Computed values

r2SCAN meta-GGA gives trigonal Ge$_{4}$Sn$_{2}$S$_{3}$Te$_{3}$ (P3m1) a heat of formation of -0.13 eV atom⁻¹.

DFT (PBEsol) predicts that SiP2O7 (P63/m) (+2% biaxial strain in the (0001) plane, other dimensions held) has a strain energy E$_{s}$ of 3.599 meV per atom and an avg. in-plane stress (+ = tension) of 2.988 GPa.

DFT (PBEsol) predicts that tetragonal Na$_{2}$CaSiSe$_{4}$ (I$\bar{4}$2m) has a volume of 25.8 Å³ per atom.

DFT (PBEsol) gives BiNbO4 (P2/c) a heat of formation of -2.23 eV atom⁻¹.

PBEsol+DMFT predicts that hexagonal Mg$_{6}$MnAs$_{2}$ (P$\bar{6}$2m) (ε_[0001] = -0.75%, uniaxial) has a max. long-lived d moment (PM state) of 3.115 Bohr magnetons and a maximum short-time (τ = 0) d-shell moment of 3.241 Bohr magnetons.

r2SCAN meta-GGA predicts that triclinic TeSe$_{3}$O (P1) (at a pressure of 1 GPa) has a calculated direct gap E$_{g}$,dir of 1.472 eV.

BEEF-vdW predicts that monoclinic Pd$_{2}$Cd (C2/m) (using the Pd$_{2}$In cell parameters) has a density of electronic states g(E) within roughly 0.2 eV on either side of the Fermi level of 0.414 states/eV per atom.

BLYP gives tetragonal Hf$_{4}$CrN$_{4}$ (I4/m) (remark: doubtful: it includes the strain energy of another functional's geometry) a heat of formation of -1.46 eV atom⁻¹.

r2SCAN meta-GGA predicts that CoFe3N4 (Fmm2) has a volume of 9.3 Å³ per atom.

HSE06 hybrid DFT gives rhombohedral Y$_{4}$Zn$_{2}$Al (R$\bar{3}$m) (using the Ca$_{4}$Zn$_{2}$Al cell parameters) a density of electronic states g(E) within roughly 0.2 eV on either side of the Fermi level of 0.841 states/eV per atom.

rev-vdW-DF2 predicts that hexagonal hafnium disulfide (P$\bar{6}$m2) has a threshold energy for strong absorption (10 per micrometer) of 1.397 eV, a R(589 nm) of 23.46 %, an optical constant n at 193 nm of 2.463 and a k at 193 nm of 1.834. In the lab, HfS2 (P-3m1) shows a refractive index of 2.49.

DFT-LDA gives tetragonal Hg$_{2}$STe (I$\bar{4}$2d) a Θ$_{D}$ (elastic) of 149.1 K.

M06-HF gives trigonal SnY$_{4}$S$_{7}$ (P$\bar{3}$m1) a calculated direct gap E$_{g}$,dir of 6.000 eV.

PBEsol+D3 predicts that rhombohedral MgLa$_{2}$SiSe$_{6}$ (R$\bar{3}$) has a hole effective mass (harmonic mean over directions) of 0.402 m₀.

rMS-RPBEl predicts that tetragonal La$_{2}$CoNiCu$_{2}$Si$_{4}$ (P4mm) has a R(589 nm) of 47.37 %, an optical constant n at 589 nm of 2.528, a k at 589 nm of 2.601, an optical constant n at 193 nm of 1.769 and a k at 193 nm of 2.217.

DFT (PBEsol) predicts that tetragonal CoPtAgAl$_{3}$ (I4/mmm) has an elastic modulus C$_{13}$ of 139.3 GPa, an elastic modulus C$_{33}$ of 155.4 GPa, an elastic modulus C$_{44}$ of 74.49 GPa, a maximum local spin moment of 0.739 Bohr magnetons, a Poisson's ratio ν$_{H}$ in the Hill approximation of 0.359 and a polycrystalline longitudinal sound velocity of 4.882 km/s.